First-principles data

With PET-OMat-S (machine-learned potential), we obtain for a neutral Si vacancy (V_{Si}) (next to 4 Si) in ordered Si0.5Ge0.375Sn0.125 (space group P3m1, #156) (32-atom cell, chemical potentials of the pure elements) a formation energy of 3.20 eV.